SCAN+rVV10 run on Sn2AsTe(11-20) surface [R3m], 6.1 Å film finished: electronic density of states near the Fermi level (within about 0.2 eV) = 0.352 states/eV per atom
DFT (r2SCAN) run on Ni-Cu-Al compound Ni2CuAl [I4/mmm], (1 0 0) surface plane, 3.7 Å film finished: electronic density of states near the Fermi level (within about 0.2 eV) = 0.591 states/eV per atom
DFT (LDA) run on zirconium gallium nitride Zr2GaN [R3m], (11-20) surface plane, 6.4 Å film finished: electronic density of states near the Fermi level (within about 0.2 eV) = 0.722 states/eV per atom
HISS run on Mo-Ru-Cu compound Mo2RuCu [P4mm], (1 1 0) surface plane, 4.5 Å film (remark: doubtful) finished: electronic density of states near the Fermi level (within about 0.2 eV) = 0.590 states/eV per atom
DFT (PBEsol) run on ZrRhZnIn [F-43m] finished: electronic density of states near the Fermi level (within about 0.2 eV) = 0.434 states/eV per atom, Fermi-surface average of vF = 2.765 10⁵ m/s, modulus of rigidity (Hill average) = 33.74 GPa, polycrystalline Young's modulus (Hill) = 93.98 GPa, C11 = 160.2 GPa, C12 = 138.9 GPa
DFT (PBEsol) run on Ru-Pt-Al compound Ru2PtAl3, (101) slab, about 11 Å thick ({310} on the underlying cubic axes), with Cu for the outermost Al finished: electronic density of states near the Fermi level (within about 0.2 eV) = 0.709 states/eV per atom
DFT (r2SCAN) run on Eu2O2S(11-20) surface [P-3m1], 3.8 Å film (remark: doubtful: the average over energy may be far from the value at the Fermi level itself, and can even change the other way) finished: electronic density of states near the Fermi level (within about 0.2 eV) = 0.701 states/eV per atom
rev-vdW-DF2 run on hafnium zirconium titanium nitride Hf2ZrTiN4 [R-3m] finished: electronic density of states near the Fermi level (within about 0.2 eV) = 0.338 states/eV per atom
DFT (r2SCAN) run on Ca-Bi compound Ca2Bi3 [C2/m] finished: electronic density of states near the Fermi level (within about 0.2 eV) = 0.440 states/eV per atom
HSE06+D3(BJ) run on Cu2Sb2Se5 [C2/m], nanosheet, 2 layers finished: electronic density of states near the Fermi level (within about 0.2 eV) = 0.441 states/eV per atom
r²SCAN+SOC run on Y-Pt-Al compound YPt5Al2 [I4/mmm], (1 0 0) surface plane, 6.1 Å film (remark: doubtful) finished: electronic density of states near the Fermi level (within about 0.2 eV) = 0.343 states/eV per atom
DFT (LDA) run on Fe-Pt-Zn compound FePt2Zn [P4/mmm] finished: electronic density of states near the Fermi level (within about 0.2 eV) = 0.512 states/eV per atom, Fermi-surface average of vF = 5.209 10⁵ m/s, spin polarisation near the Fermi level = -34.49 %, largest single-site spin moment (m_max) = 2.842 μ_B
DFT (r2SCAN) run on LaNi4Ge2 [I4/mcm], (101) surface, 5.2 Å film finished: electronic density of states near the Fermi level (within about 0.2 eV) = 0.726 states/eV per atom
DFT (LDA) run on Ca-Y-Zn compound Ca2YZn3 [P4/mmm], (1 1 0) surface plane, 7.6 Å film (remark: doubtful) finished: electronic density of states near the Fermi level (within about 0.2 eV) = 1.030 states/eV per atom
r²SCAN+SOC run on Ge2SbTe4(1 1 0) surface [C2/m], 11.6 Å film finished: electronic density of states near the Fermi level (within about 0.2 eV) = 0.279 states/eV per atom
DFT (r2SCAN) run on strontium bismuth arsenide SrBiAs [Cmcm], (0 0 1) surface plane, 10.8 Å film (remark: doubtful) finished: electronic density of states near the Fermi level (within about 0.2 eV) = 0.556 states/eV per atom